CCSD(T)//PBE0-D3(BJ) predicts that the gas-phase reaction GeMe3(NHiPr) → GeMe3(NH2) + propene (remark: not checked against measurements) has a reaction enthalpy change, ΔH_rxn (298 K) of 63.7 kJ mol⁻¹.
ωB97M-V//PBE0-D3(BJ) predicts that the gas-phase reaction SiMe3(OMe) + HF → SiMe3F + MeOH (remark: not checked against measurements) has a reaction enthalpy change, ΔH_rxn (298 K) of -45.9 kJ mol⁻¹, a ΔG_rxn at 298 K and 1 bar of -50 kJ mol⁻¹, a ΔG_rxn at 500 K and 1 bar of -53 kJ mol⁻¹ and a ΔG_rxn at 700 K and 1 bar of -56 kJ mol⁻¹.
r2SCAN-D4//ωB97X-D3(BJ) predicts that the gas-phase addition reaction Rh[MeC(NMe)2](CO) + H2O → RhH[MeC(NMe)2](OH)(CO) (Me-amd: N,N'-dimethylacetamidinate) (remark: the same calculation in ωB97M-V missed its lab check on transition metals' reaction enthalpies) has an enthalpy change from reactants to products at 298 K of -66.9 kJ mol⁻¹.
RPBE//PBE0-D3(BJ) gives the gas-phase reaction CH3CH2I → C2H5 + I a molar enthalpy of reaction at 298 K of 203.1 kJ mol⁻¹.
ωB97M-V//ωB97X-D3(BJ) gives the gas-phase protolysis Ru(CH3)Cp(CO)2 + HI → RuCpI(CO)2 + CH4 (remark: this method missed its lab check on transition metals' reaction enthalpies) an enthalpy change from reactants to products at 298 K of -150.4 kJ mol⁻¹, a ΔrG(100 °C, 1 bar) of -147.6 kJ mol⁻¹, a ΔrG(200 °C, 1 bar) of -146.2 kJ mol⁻¹, a ΔrG(300 °C, 1 bar) of -144.6 kJ mol⁻¹ and a ΔrG(400 °C, 1 bar) of -142.8 kJ mol⁻¹.
ωB97M-V//ωB97X-D3(BJ) gives the gas-phase reaction HF + Si(NH2)4 → NH3 + SiF(NH2)3 (second reactant: a molecular model of an amino group; surface modeled: silicon nitride) (remark: not checked against measurements) an enthalpy change from reactants to products at 298 K of -93.0 kJ mol⁻¹, a ΔrG(100 °C, 1 bar) of -102.7 kJ mol⁻¹, a ΔrG(200 °C, 1 bar) of -105.0 kJ mol⁻¹, a ΔrG(300 °C, 1 bar) of -107.0 kJ mol⁻¹ and a ΔrG(400 °C, 1 bar) of -108.9 kJ mol⁻¹.
PBE0-D3(BJ) gives the gas-phase reaction SiCl3CH2CHCH2 → SiCl3CHCHCH2 + H (remark: not checked against measurements) a molar enthalpy of reaction at 298 K of 341.9 kJ mol⁻¹ and a ΔrS at 298 K, 1 bar of 114 J/(mol K).
ωB97M-V//ωB97X-D3(BJ) gives the gas-phase protolysis Ir(C2H4)2Cp + N2H4 → Ir(NH2NH)(C2H4)2 + CpH (remark: this method missed its lab check on transition metals' reaction enthalpies) an enthalpy change from reactants to products at 298 K of 138.4 kJ mol⁻¹, a ΔrG(100 °C, 1 bar) of 135.1 kJ mol⁻¹, a ΔrG(200 °C, 1 bar) of 133.7 kJ mol⁻¹, a ΔrG(300 °C, 1 bar) of 132.3 kJ mol⁻¹ and a ΔrG(400 °C, 1 bar) of 130.8 kJ mol⁻¹.
CCSD(T)//ωB97X-D3(BJ) predicts that the gas-phase oxidative-addition pathway from Pt(CH3)2(CO) + H2 to PtH2(CH3)2(CO) (remark: the same calculation in ωB97M-V missed its lab check on transition metals' reaction enthalpies; a species has a lower, rearranged form; strong spin-orbit coupling is left out; a species is a high-lying triplet, not what would really form) has an enthalpy change from reactants to products at 298 K of 187.6 kJ mol⁻¹.
CCSD(T)//PBE0-D3(BJ) predicts that the gas-phase reaction cyclo[CHCHCHCHCHCHCHCH] → cyclo[CCHCHCCHCHCHCH] + H2 (remark: not checked against measurements) has a molar enthalpy of reaction at 298 K of 282.4 kJ mol⁻¹.
ωB97M(2)//PBE0-D3(BJ) gives the gas-phase reaction Sc(OEt)3 → Sc(OH)(OEt)2 + C2H4 (remark: not checked against measurements) a reaction enthalpy change, ΔH_rxn (298 K) of 61.5 kJ mol⁻¹.
CCSD(T)//ωB97X-D3(BJ) predicts that the bimolecular gas-phase addition step BH3 + OsO4 → OsH(O)3(BH2O) (remark: not checked against measurements) has an enthalpy change from reactants to products at 298 K of -64.8 kJ mol⁻¹.
CCSD(T)//PBE0-D3(BJ) gives the gas-phase reaction SiH3(NMe2) + NH3 → SiH2(NH2)(NMe2) + H2 a reaction enthalpy change, ΔH_rxn (298 K) of -54.8 kJ mol⁻¹.
optB88-vdW//PBE0-D3(BJ) gives the gas-phase reaction CH2NCCH → CHCNCH + H a molar enthalpy of reaction at 298 K of 400.0 kJ mol⁻¹.
RPBE//PBE0-D3(BJ) predicts that the gas-phase reaction Ir(EtCp)(cod) → Ir(cod) + EtCp (cod: 1,5-cyclooctadiene) (remark: not checked against measurements) has a molar enthalpy of reaction at 298 K of 358.9 kJ mol⁻¹.
CCSD(T)//PBE0-D3(BJ) gives the gas-phase reaction ZnH(OtBu) → Zn + tBuOH (remark: not checked against measurements) a reaction enthalpy change, ΔH_rxn (298 K) of 41.7 kJ mol⁻¹.